Q: What does EAM (force field) give for orthorhombic Fe5Co3Ni2 [Cmmm, orthorhombic] (+2% biaxial strain parallel to (001))?
A: The energy difference ΔE with respect to the unstrained lattice is 1.494 meV/atom and the mean in-plane stress σ_∥ (positive = tensile) is 0.658 GPa.

Q: What does TPSS give for fluorite-type scandium dihydride?
A: The density of states within about 0.2 eV of the Fermi energy is 0.230 states/eV per atom and the average Fermi velocity is 5.754 10⁵ m/s.